Compound, Symmetry, Case, Functional, Result
SrY3Co, #166, "Ni dopant on a Co site (Ni(Co)), sublattice concentration 1/7", DFT-HSE06, density of states within about 0.4 eV of the Fermi energy 1.037 states/eV per atom
NiCu4, #139, "neutral Cu-site vacancy (V(Cu)) (next to 8 Cu and 4 Ni), 25 atoms per supercell", DFT-r2SCAN, average displacement of first-nearest-neighbor atoms away from the defect site -0.028 Å; maximum atomic displacement in the host lattice 0.040 Å
WNiSi, #62, "(001) face, 3.5 Å thick", DFT-r2SCAN, E_vac − EF 4.29 eV
rock-salt InP, Fm-3m, "Fe substituting for In, 25% Fe", DFT-r2SCAN, density of states within about 0.4 eV of the Fermi energy 0.493 states/eV per atom; spin polarization near the Fermi level -9.69 %; total magnetic moment per cell 3.496 μB; largest atomic spin magnetic moment 3.230 μB
alpha-Zn3V2O8, -, "Au dopant on a Zn site (Au(Zn)) (site 2 of 2), sublattice concentration 1/6", r²SCAN+D3(BJ)-ATM, calculated energy of the lowest unoccupied state relative to the highest occupied state 0.579 eV
BaTe, Pm-3m, "neutral Te vacancy, 32-atom cell, Ba-rich", DFT-r2SCAN, defect formation energy 0.10 eV
RhMn3Te8, #166, "two-dimensional structure, N = 2 layers", r²SCAN+rVV10, cleavage energy Ecl 0.41 J m-2
Ca3Cu2, #127, "Y dopant on a Ca site (Y(Ca)) (6-fold site), sublattice concentration 1/18", DFT-HSE06, density of states within about 0.4 eV of the Fermi energy 0.577 states/eV per atom
InAl3AsSb3, #8, "(010) face, 8.7 Å thick", DFT-HSE06, surface energy σ 0.53 J m-2
V3Mo8, #12, "(100) face, 14.1 Å thick", r²SCAN+SOC, surface energy σ 3.30 J m-2
Mo2CSi, #187, "neutral H interstitial (H(i)), 36 atoms per supercell", DFT-r2SCAN, maximum atomic displacement in the host lattice 0.077 Å
Ti3InN, #12, -, MACE-MPA-0 (machine-learned potential), volume 15.1 Å3/atom